Crystal	Space group	System	Theory	Electron conductivity mass m*c from the HSE06 band structure [mₑ]
Ba₄As₂Te	I-42d	carriers: electrons	a thermal average over PBEsol's bands (fitted to HSE06's)	0.568